{"compound": "Au₃Mn₂Sb₃", "space_group": "R3m", "method": "r2SCAN+rVV10", "density ρ [g/cm³]": 9.58, "ΔE vs. competing phases [meV/atom]": 98, "E_coh [eV atom⁻¹]": 3.45, "density of states at the Fermi level [per eV per atom]": 0.27}
{"compound": "As₂S₂Sr₅", "space_group": "P2₁/c", "method": "r2SCAN+rVV10", "density ρ [g/cm³]": 4.13, "ΔE vs. competing phases [meV/atom]": 17, "E_coh [eV atom⁻¹]": 4.29}
{"compound": "CaCoMgS₄Sn", "space_group": "I-4m2", "method": "r²SCAN", "density ρ [g/cm³]": 3.91, "ΔE vs. competing phases [meV/atom]": 169, "E_coh [eV atom⁻¹]": 4.06, "density of states at the Fermi level [per eV per atom]": 0.16}
{"compound": "AlMoNbO₇", "space_group": "C2/m", "system": "spin polarization neglected", "method": "r2SCAN+rVV10", "density ρ [g/cm³]": 4.16, "E_coh [eV atom⁻¹]": 6.26}
{"compound": "C₂Hf₂NTa", "space_group": "P6₃/mmc", "method": "r²SCAN", "density ρ [g/cm³]": 13.61, "ΔE vs. competing phases [meV/atom]": -39, "E_coh [eV atom⁻¹]": 8.10, "density of states at the Fermi level [per eV per atom]": 0.01}
{"compound": "TiVO4", "space_group": "C2/m", "method": "r2SCAN+U", "density ρ [g/cm³]": 4.42, "ΔE vs. competing phases [meV/atom]": 24}
{"compound": "FeO₄Ta", "space_group": "P-1", "method": "r2SCAN+U+rVV10", "density ρ [g/cm³]": 7.96}
{"compound": "Co₃N₅W", "space_group": "P3m1", "system": "spin polarization neglected", "method": "r²SCAN", "density ρ [g/cm³]": 7.97, "E_coh [eV atom⁻¹]": 5.11, "density of states at the Fermi level [per eV per atom]": 0.554}
{"compound": "MnMo₂W₂", "space_group": "P4/nmm", "method": "r²SCAN", "density ρ [g/cm³]": 13.07, "ΔE vs. competing phases [meV/atom]": 9, "E_coh [eV atom⁻¹]": 6.08, "density of states at the Fermi level [per eV per atom]": 0.53}
{"compound": "Al₉Ca₄Mn₃Y₂", "space_group": "C2/m", "method": "r²SCAN", "density ρ [g/cm³]": 3.32, "ΔE vs. competing phases [meV/atom]": 25, "E_coh [eV atom⁻¹]": 3.61, "density of states at the Fermi level [per eV per atom]": 0.54}
{"compound": "HgGaTe2Cl", "space_group": "Cm", "method": "r2SCAN+rVV10", "density ρ [g/cm³]": 5.73, "ΔE vs. competing phases [meV/atom]": 48, "E_coh [eV atom⁻¹]": 2.56}
{"compound": "ZB AsIn", "lab value": "density = 5.66 g/cm³ (300 K)", "method": "r²SCAN", "density ρ [g/cm³]": 5.53, "ΔE vs. competing phases [meV/atom]": -308}